Calculations on ZrRhPdAu (Pmmm) with DFT (r2SCAN) yield a free-carrier plasma frequency of 2.63 eV, a v$_{F}$,rms of 5.67 ×10⁵ m/s, a ρ$_{0λ}$ product of 46.8 ×10⁻¹⁶ Ω m², a smallest principal plasma frequency of 2.53 eV, a maximum Drude plasma frequency of 2.82 eV and a ρ × λ (best axis) of 43.3 ×10⁻¹⁶ Ω m².